Calculated properties

Al–F scission in adsorbed Al(CH$_3$CH(CH$_2$)CH$_3$)3F yielding surface-bound Al(CH$_3$CH(CH$_2$)CH$_3$)3 and F fragments on Al/Rh-terminated RhAl(110) | harmonic transition-state theory on optB88-vdW//rev-vdW-DF2 (remark: the same calculation in rev-vdW-DF2 missed its lab check on barriers) | base-10 logarithm of the forward reaction rate constant in s⁻¹ at 200 °C: 0.4 | base-10 logarithm of the forward reaction rate constant in s⁻¹ at 300 °C: 2.5 | base-10 logarithm of the forward reaction rate constant in s⁻¹ at 400 °C: 4.0 | base-10 logarithm of the per-site reverse rate constant in s⁻¹ at 300 °C and unit coverages: 7.6